Computed values

formula & space group & method & Bader volume averaged over Li sites [Å³] & Bader volume averaged over V sites [Å³] & Bader volume averaged over F sites [Å³] \\
\hline
F9Li4V2 & P-3c1 & r2SCAN+U & 2.9 & 8.7 & 13.5 \\